r2SCAN+U gives Fe₂OF₄ [Ima2, #46] a volume per atom of 14 Å^3/atom.

r2SCAN+U fit to orders, Monte Carlo predicts that MnCoMgF₆ [Cmmm, #65] (transition: Curie) has a Curie temperature from exchange parameters fitted to energies of magnetic configurations of 37 K.